Calculated properties

triclinic Ca7Mn8SbTe8O48 (P1) | r2SCAN+U | ρ: 4.87 g cm⁻³ | formation energy with respect to competing phases: 25 meV atom⁻¹
tetragonal Hf2WSi2 (P4/mbm) | r2SCAN meta-GGA | ρ: 12.01 g cm⁻³ | formation energy with respect to competing phases: -8 meV atom⁻¹ | atomisation energy per atom: 6.75 eV per atom | electronic DOS g(E_F): 0.25 per eV per atom
Ta8InTe (P42/m) | r2SCAN+rVV10 | ρ: 15.37 g cm⁻³ | formation energy with respect to competing phases: 62 meV atom⁻¹ | atomisation energy per atom: 7.22 eV per atom | electronic DOS g(E_F): 0.73 per eV per atom
orthorhombic Sr5MoO8 (Pnnm) | r2SCAN meta-GGA | ρ: 5.04 g cm⁻³ | formation energy with respect to competing phases: 99 meV atom⁻¹ | atomisation energy per atom: 5.47 eV per atom
rhombohedral HoAl3 (R-3m) | r2SCAN meta-GGA | ρ: 5.42 g cm⁻³ | formation energy with respect to competing phases: -18 meV atom⁻¹ | electronic DOS g(E_F): 0.27 per eV per atom [experiment: HoAl3 (cubic, Pm-3m): density = 5.324 g/cm³ (X-ray density)]
Sc2Cr3N6 (P63/mcm) | r2SCAN meta-GGA | ρ: 5.20 g cm⁻³ | formation energy with respect to competing phases: 246 meV atom⁻¹ | atomisation energy per atom: 5.33 eV per atom | electronic DOS g(E_F): 0.03 per eV per atom
Cs6Rb8Si4Te3F24 (R-3m) | r2SCAN meta-GGA | ρ: 3.56 g cm⁻³ | formation energy with respect to competing phases: 12 meV atom⁻¹ | atomisation energy per atom: 4.23 eV per atom
NiSi5P4 (I-4) | r2SCAN+rVV10 | ρ: 3.02 g cm⁻³ | formation energy with respect to competing phases: 10 meV atom⁻¹ | atomisation energy per atom: 4.56 eV per atom